Computed values

At the r2SCAN level, Zn3B7O13F (R3c, #161) (for T = 300 K) shows a phonon frequency below which 50% of the heat is carried for a grain size of 100 nm of 84 cm^-1 and a phonon frequency below which 90% of the heat is carried for a grain size of 100 nm of 484 cm^-1.
At the r2SCAN+rVV10 level, SiAs4Se8 (F-43m) (at 300 K) shows a phonon frequency below which 50% of the heat is carried for a grain size of 100 nm of 31 cm^-1 and a phonon frequency below which 90% of the heat is carried for a grain size of 100 nm of 89 cm^-1.
According to r2SCAN+rVV10, SrMg2Bi2 (P-3m1, #164) (for T = 600 K) has a phonon frequency below which 50% of the heat is carried for a grain size of 100 nm of 48 cm^-1 and a phonon frequency below which 90% of the heat is carried for a grain size of 100 nm of 78 cm^-1.
According to r2SCAN+U, Fe5O8 (C2/m, #12) (for T = 300 K) has a phonon frequency below which 50% of the heat is carried for a grain size of 100 nm of 91 cm^-1 and a phonon frequency below which 90% of the heat is carried for a grain size of 100 nm of 265 cm^-1.
At the r2SCAN+U level, LiMoO2 (R-3m) (at 300 K) shows a phonon frequency below which 50% of the heat is carried for a grain size of 100 nm of 132 cm^-1 and a phonon frequency below which 90% of the heat is carried for a grain size of 100 nm of 437 cm^-1.
At the r2SCAN+rVV10 level, CaAl4Te7 (Pmn2_1, #31) (for T = 600 K) shows a phonon frequency below which 50% of the heat is carried for a grain size of 100 nm of 31 cm^-1 and a phonon frequency below which 90% of the heat is carried for a grain size of 100 nm of 90 cm^-1.
At the r2SCAN level, beta-silver vanadium trioxide (Cm, #8) (for T = 300 K) shows a phonon frequency below which 50% of the heat is carried for a grain size of 100 nm of 195 cm^-1 and a phonon frequency below which 90% of the heat is carried for a grain size of 100 nm of 627 cm^-1.
According to r2SCAN+rVV10, chromium disulfide (R3m, #160) (for T = 600 K) has a phonon frequency below which 50% of the heat is carried for a grain size of 100 nm of 128 cm^-1 and a phonon frequency below which 90% of the heat is carried for a grain size of 100 nm of 209 cm^-1.